Simulation summary

When the intermediate in the aqueous cleavage of the Si-N bond of Si(OH)3-NH2 (a cluster model of silicon nitride) by F⁻ (no further explicit waters, etchant at 1 mol/L, associative path; at this point: adduct) is calculated with B3LYP-D4/C-PCM, the Si–N_LG distance (LG: leaving group) is 2.049 Å, the new-bond length d(Si–F) is 1.758 Å and the new bond–leaving group bond angle is 169 °.